First-principles data

Calculations on La3Co7C2 (space group R-3m) with r2SCAN yield a D(EF) of 0.35 per eV per atom.
Calculations on W3Mo (space group No. 71) with r2SCAN yield a D(EF) of 0.40 per eV per atom.
With r2SCAN+rVV10, we obtain for ScPuI4 (space group No. 10) a D(EF) of 0.36 per eV per atom.
With r2SCAN, we obtain for Ba3Ag2Zn (space group P4/mmm) a D(EF) of 0.92 per eV per atom.
Calculations on Y2Pt3AgGa4 (space group No. 115) with r2SCAN yield a D(EF) of 0.48 per eV per atom.
Calculations on LaIr4Ge2 (space group No. 136) with r2SCAN yield a D(EF) of 0.41 per eV per atom.
With r2SCAN, we obtain for Rh2Zn4GeSi (space group P-6m2) a D(EF) of 0.17 per eV per atom.
Calculations on Y2Cu7Zn3 (space group No. 10) with r2SCAN yield a D(EF) of 0.52 per eV per atom.
With r2SCAN, we obtain for Ca3CuAu3 (space group No. 12) a D(EF) of 0.48 per eV per atom.
Calculations on YNi5Zn7 (space group No. 44) with r2SCAN yield a D(EF) of 0.45 per eV per atom.
Calculations on CaCo4In6 (space group I-42m) with r2SCAN yield a D(EF) of 0.15 per eV per atom.
With r2SCAN, we obtain for YPd7Si2 (space group No. 139) a D(EF) of 0.26 per eV per atom.
Calculations on Co2NiAl3 (space group No. 123) with r2SCAN yield a D(EF) of 0.32 per eV per atom.
Calculations on Ba2InGa7 (space group No. 115) with r2SCAN yield a D(EF) of 0.23 per eV per atom.
With r2SCAN+rVV10, we obtain for Y5Sb2P (space group No. 62) a D(EF) of 0.52 per eV per atom.
With r2SCAN, we obtain for Ti3TaC4 (space group No. 65) a D(EF) of 0.21 per eV per atom.
With r2SCAN, we obtain for MoZnSn4 (space group No. 140) a D(EF) of 0.61 per eV per atom.
With r2SCAN, we obtain for HfTi5In4 (space group No. 123) a D(EF) of 0.46 per eV per atom.
Calculations on La6AsP5 (space group No. 12) with r2SCAN+rVV10 yield a D(EF) of 0.015 per eV per atom.
Calculations on La2Mn2Si2C (space group No. 12) with r2SCAN yield a D(EF) of 0.47 per eV per atom.
Calculations on Sr4GeP (space group No. 123) with r2SCAN yield a D(EF) of 0.34 per eV per atom.
Calculations on V2Ni2Pd (space group No. 127) with r2SCAN yield a D(EF) of 0.46 per eV per atom.
With r2SCAN, we obtain for Hf4TiCu (space group P4/mmm) a D(EF) of 0.79 per eV per atom.
With r2SCAN+U, we obtain for NiPtO4 (space group No. 65) a D(EF) of 0.11 per eV per atom.